First-principles data

HSEsol predicts that cubic Mg3CdS4 (space group P-43m) has a ΔHf of -1.4 eV atom⁻¹.